## Ta₄HfB₆ (P2/m)
SevenNet-0 (machine-learned potential) results
volume: 11.0 Å³ per atom